Calculated properties

## Pt2Al3 [P-3m1], 0.2 at.% excess Al
PBEsol + dilute-defect thermodynamics results
remark: the same calculation in r2SCAN missed its lab check on diffusion in compounds; a lower path may exist
effective diffusion activation energy, Pt vacancy mechanism, c direction, 300 °C, including vacancy formation and migration: 3.51 eV
Q$_{eff}$ ∥ c (300 °C, Al antisite-vacancy pair, formation + migration): 3.62 eV
Q$_{eff}$ ∥ c (300 °C, Pt antisite-vacancy pair, formation + migration): 7.87 eV
Q$_{eff}$ for c-axis diffusion via divacancies at 300 °C, E$_{f}$ + E$_{m}$: 4.70 eV
E$_{a}$,eff for Pt_i-mediated diffusion along [001] at 300 °C (formation + migration): 5.35 eV